{"compound": "CsSnI₂Br perovskite", "space_group": "P4/mmm", "method": "r2SCAN+rVV10", "N(EF) with SOC [per eV per atom]": 0.001}
{"compound": "MgAu₄Zn₃", "space_group": "P4/mmm", "method": "r2SCAN", "main component Vzz of the EFG tensor at Mg [×10²¹ V/m²]": -0.13, "η of the EFG at Mg": 0.00, "size of the Mg NMR quadrupolar coupling CQ [MHz]": 0.627, "maximum magnesium nuclear quadrupole resonance (NQR) frequency [MHz]": 0.188}
{"compound": "Mg5Rh2", "space_group": "R-3m", "method": "r2SCAN", "plasma frequency [eV]": 4.86, "rms band velocity at the Fermi level [×10⁵ m/s]": 7.96, "ρλ [×10⁻¹⁶ Ω m²]": 16.8, "ħω_p,min [eV]": 4.28, "maximum Drude plasma frequency [eV]": 5.13, "product of bulk resistivity and mean free path (ρ0λ) along the optimal axis [×10⁻¹⁶ Ω m²]": 15.4}
{"compound": "G-phase Zr₆Ni₁₆Si₇", "method": "r2SCAN", "Fermi-level DOS projected onto Zr 4d orbitals (per eV per Zr atom)": 0.64, "Fermi-level DOS projected onto Ni 3d orbitals (per eV per Ni atom)": 0.54, "Fermi-level DOS projected onto Si 3p orbitals (per eV per Si atom)": 0.29}
{"compound": "AuScSnS₃", "space_group": "Cmcm", "method": "r2SCAN", "3p orbital population per S atom (occupied states)": 4.7, "barycentre of the filled part of the S 3p band referenced to the valence band edge Ev [eV]": -3.29}
{"compound": "MnRhP₂", "space_group": "Pmc2₁", "method": "r2SCAN", "C11 [GPa]": 199, "C12 [GPa]": 77.7, "C13 [GPa]": 50.1, "C22 [GPa]": 228, "C23 [GPa]": 61.7, "C33 [GPa]": 225}
{"compound": "C13H11ClN2O2", "space_group": "P21", "method": "r2SCAN+rVV10", "closest C–H contact distance [angstrom]": 1.08, "closest O–N contact distance [angstrom]": 1.22, "closest C–N contact distance [angstrom]": 1.33, "C–C nearest-neighbor distance [angstrom]": 1.34, "closest C–Cl contact distance [angstrom]": 1.76}
{"compound": "FeSc₇Cl₁₂", "space_group": "R3̄", "method": "r2SCAN", "m* of holes parallel to the (001) plane [m_e]": 3.8, "c-axis hole mass mh,c [m_e]": 2.4}